When InAuTh in P-62m, hexagonal is calculated with r2SCAN, the Bader charge on Au is -1.68 e.